{"compound": "CH3OH adsorbed on a (111) rhodium surface already carrying 1.3 acetylacetonate groups per square nanometer", "system": "1.57 nm² cell, acac: acetylacetonate", "method": "optB88-vdW//rev-vdW-DF2", "remark": "the same calculation in rev-vdW-DF2 missed its lab check on clean surfaces; the clean surface's cell may differ in width", "adsorption energy penalty vs. the clean surface (positive = weaker binding) [eV]": -0.21}
{"compound": "interstitial H near the HfO2/Ge(001) interface", "system": "7.0 Å into Ge, measured from interface 1, the upper (001) Ge face in contact with HfO2, 2 Ge bonds (q = +1), 1 Ge bonds (q = -1)", "method": "DFT-HSE06", "remark": "one site in one model; shallow levels aren't counted", "energetically favored charge state with EF at the VBM of germanium [e]": 1, "most stable charge state for a Fermi level at the Ge conduction-band edge [e]": -1}
{"compound": "hexagonal La2O3", "space_group": "P-3m1", "system": "Mn on La's site, charge +1, spin 3/2, about Cs symmetry, nucleus: Mn with 4 O at 1.76 to 1.83 Å, part of the defect and with the most spin", "method": "r2SCAN on HSE06 geometries", "remark": "not checked against measurements; this charge is never the stable one", "e²Qq/h (⁵⁵Mn) [MHz]": 69.7}
{"compound": "short-circuited Ir/o-Hf0.5Zr0.5O2/Ir heterostructure (polar Pca2_1 phase, all layers (111)-oriented)", "system": "6 cation planes thick, ordered alloy, fcc Ir strained to fit the film, abrupt single-domain model, polarization counted from cubic fluorite, with 1 O added for each outermost cation at its top interface, polarized toward the top interface, at the interface that the polarization points toward", "method": "r2SCAN+rVV10", "remark": "not checked against measurements", "areal density of contacts between zirconium in the film and iridium in the electrode [per nm²]": 11.0, "min. contact length (film Zr to electrode Ir) [Å]": 3.57, "⟨d⟩ of Zr(film)–Ir(electrode) contacts [Å]": 3.64}
{"compound": "hexagonal Ti3SiC2 (titanium carbosilicide)", "space_group": "No. 194", "system": "interstitial O diffusion, in its stable configuration O displaces C and occupies its site, in the direction of fastest diffusion, which lies in the (001) plane", "method": "r2SCAN+rVV10 + harmonic transition-state theory on rescaled r2SCAN geometries and vibrations", "remark": "not checked against measurements; the lowest interstitial has a host atom off its site, which may take a high barrier to reach; most of the impurity would be trapped at vacancies, so a measured diffusivity would be lower; reaching this path from the most stable site may cost more", "log10 of the diffusion coefficient in m²/s at 100 °C": -23.2, "log10 of the diffusion coefficient in m²/s at 400 °C": -15.8, "log10 of the diffusion coefficient in m²/s at 800 °C": -12.4, "activation energy for diffusion from the Arrhenius slope at 400 °C [eV]": 1.23, "log10 of the diffusion pre-exponential factor D0 (m²/s) at 400 °C": -6.6}
{"compound": "the gas-phase abstraction Al(C2H5)3 + NH2 → Al(C2H4)(C2H5)2 + NH3", "method": "r2SCAN-D4//ωB97X-D3(BJ)", "remark": "the same calculation in ωB97M-V missed its lab check on activation energies; the saddle lies below the separated products", "enthalpy barrier at 298 K with respect to the free reactants on the doublet potential energy surface [kJ/mol]": -120.1}
{"compound": "a-InGaZnO (In:Ga:Zn = 3:1:2)", "system": "hydroxyl's O at interstitial H (charge +1)", "method": "r2SCAN with a full core hole", "remark": "such values missed their lab check; a learned potential made the glass; some sites aren't minima in HSE06; some sites include a lasting rearrangement of the glass", "⟨E_onset⟩ of the O K edge (mean of 29 sites, σ_abs = 0.25 Mb, broadening 1 eV, aligned to exp. ZnO peak) [eV]": 533.44, "lowest site-resolved O K-edge NEXAFS onset (29 sites, threshold of 0.25 Mb, spectra broadened by 1 eV and calibrated to the experimental peak of ZnO) [eV]": 532.72, "maximum O K-edge absorption onset over 29 sites (cross-section threshold 0.25 Mb, 1 eV broadening, calibrated to the measured ZnO peak) [eV]": 534.25, "spread (1 s.d.) of the X-ray absorption onset at the oxygen K edge among 29 sites [eV]": 0.37, "arithmetic mean of the oxygen K-edge onsets of the 3 sites whose bonding environment is 2 In (defined at 0.25 Mb, 1 eV spectral broadening, energy axis calibrated with the measured ZnO peak) [eV]": 533.30, "average O K-edge XAS onset for the 9 atoms with 2 In and 1 Zn nearest neighbors (σ_abs = 0.25 Mb, 1 eV broadening, calibrated against the measured peak of ZnO) [eV]": 533.41}
{"compound": "wurtzite zinc monoxide", "system": "native O interstitial, total spin moment of 1 μB in the +1 charge state and 0 μB in the 0 charge state", "method": "HISS", "remark": "such values missed their lab check", "relaxation energy in charge state +1, from the equilibrium geometry of charge state 0 [eV]": 1.21, "Huang–Rhys factor in charge state +1, starting from the geometry of charge state 0": 34, "effective vibrational quantum ħΩ at charge +1 along the generalized coordinate Q between charge states +1 and 0 [meV]": 32, "relaxation energy in charge state 0, from the equilibrium geometry of charge state +1 [eV]": 1.47, "Huang–Rhys factor in charge state 0, starting from the geometry of charge state +1": 37, "effective vibrational quantum ħΩ at charge 0 along the generalized coordinate Q between charge states +1 and 0 [meV]": 37}
{"compound": "zinc-blende gallium monophosphide", "space_group": "No. 216", "system": "interstitial As atom, in the q = -1 charge state", "method": "PBEsol (partly with r2SCAN force constants) + T-matrix", "remark": "not checked against measurements; the defect's scattering is probably a little low; a charged defect's resonance can depend on the cell's size; from a small supercell, whose images affect the defect strongly", "lowest phonon scattering resonance frequency (sharp or broad) from phase-shift analysis [THz]": 1.4}
{"compound": "a-InZnO (In:Zn = 1:1)", "system": "90 O atoms, defect-free quenched configuration #6", "method": "r2SCAN with semicore states", "remark": "such values missed their lab check; a learned potential made the glass", "average absolute nuclear quadrupole coupling constant C_Q of ¹⁷O across all sites [MHz]": 2.63, "site-averaged magnitude of the ¹⁷O NMR quadrupolar coupling C_Q (15 sites with 3 metal atoms in the first coordination shell) [MHz]": 4.09, "site-averaged magnitude of the ¹⁷O NMR quadrupolar coupling C_Q (72 sites with 4 metal atoms in the first coordination shell) [MHz]": 2.40, "site-averaged magnitude of the ¹⁷O NMR quadrupolar coupling C_Q (3 sites with 5 metal atoms in the first coordination shell) [MHz]": 0.94}
{"compound": "amorphous In-Ga-Zn oxide (In:Ga:Zn = 1:4:1)", "system": "Ga atom (bonded to 5 O; 3.65 Å from the defect) at an O vacancy with one H 2.0 Å away (charge -1; as H on metal; the missing O was bonded to 1 In and 2 Ga; the metals nearest to the vacant site are Ga at 1.5 Å, In at 1.6 Å, Ga at 2.3 Å, Ga at 3.3 Å and Zn at 3.6 Å)", "method": "DFT-r2SCAN", "remark": "such values missed their lab check; a learned potential made the glass; metals trap two of the electrons, and in HSE06 such forms are almost never as stable as charge +1", "⁷¹Ga quadrupolar coupling constant C_Q [MHz]": 23.7, "EFG asymmetry parameter η": 0.27}
{"compound": "Ir-doped Σ5 (310)[001] symmetric tilt grain boundary of bcc Mo", "system": "energetically preferred site, 0.78 nm² of boundary area per solute atom", "method": "DFT-r2SCAN", "minimum Ir-Mo distance from the solute [Å]": 2.54, "atoms-in-molecules (AIM) charge of the Ir solute atom [e]": -1.33, "Ir solute Voronoi volume [Å3]": 16.3}
{"compound": "a-InGaZnO (In:Ga:Zn = 1:1:4)", "system": "O atom (bonded to 1 In, 1 Ga and 2 Zn; 3.05 Å from the defect) at an O vacancy with one H 3.0 Å away (charge -1; as H on metal; the missing O was bonded to 1 In and 2 Zn; the metals nearest to the vacant site are In at 1.5 Å, Zn at 1.7 Å, Zn at 2.6 Å, Ga at 3.1 Å and Zn at 3.1 Å)", "method": "DFT-r2SCAN", "remark": "such values missed their lab check; a learned potential made the glass; metals trap two of the electrons, and in HSE06 such forms are almost never as stable as charge +1", "¹⁷O QCC (C_Q) [MHz]": -2.13, "EFG asymmetry parameter η": 0.80}
{"compound": "O monovacancy close to the am-SiO2/beta-Ga2O3(-201) heterointerface", "system": "distance to interface 2 = 0.4 Å, in a-SiO2, nearest neighbors 2 × Ga, 1 × Si", "method": "DFT-HSE06", "remark": "one site in one model; this method missed its lab check", "(+1/0) charge transition level above the a-SiO2 VBM [eV]": 4.01, "EC − Et (+1/0, a-SiO2) [eV]": 3.46}
{"compound": "gaseous B(CH2CH3)3", "method": "ωB97X-D3(BJ)", "μ_tot [D]": 0.02}
{"compound": "tetragonal TiTaN2", "space_group": "No. 141", "system": "Rh on the N site, ordered phase of the alloy", "method": "DFT-r2SCAN", "QTAIM atomic charge q(Rh) [e]": -1.37, "local magnetic moment on Rh [μ_B]": 0, "Ω_rel [Å3]": 14.0, "nearest Rh–Ti separation [Å]": 2.25, "nearest Rh–Ta separation [Å]": 2.41, "nearest Rh–N separation [Å]": 2.93}